First-principles data

Task: estimate the SevenNet-0 (machine-learned potential) result for ordered MnGe$_{2}$Se$_{0.5}$Te$_{2.5}$ (No. 12) (remark: not the ground state).
Answer: formation energy -0.10 eV atom⁻¹

Task: estimate the PET-OMat-S (machine-learned potential) result for SnPb$_{3}$Se$_{2}$Te$_{2}$ (No. 123) (+1.5% uniaxial strain along [110]).
Answer: strain-induced change in total energy 2.075 meV/atom and longitudinal stress in uniaxial tension (+) or compression (−) 1.346 GPa

Task: estimate the DFT-r2SCAN result for InPd$_{5}$Lu$_{4}$ (No. 123).
Answer: electronic density of states near the Fermi level (within about 0.2 eV) 0.541 states/eV per atom, isotropic shear modulus μ (Hill approximation) 43.14 GPa, polycrystalline Young's modulus (Hill) 114.7 GPa, c$_{11}$ 167.3 GPa, c$_{12}$ 83.34 GPa and c$_{13}$ 81.97 GPa

Task: estimate the r2SCAN+rVV10 result for Bi$_{2}$Pb$_{2}$S$_{3}$Po$_{2}$ (No. 164).
Answer: lattice parameter a 4.273 Å, lattice parameter c 17.04 Å, mass density 8.299 g/cm3 and average nearest-neighbour interatomic distance 3.013 Å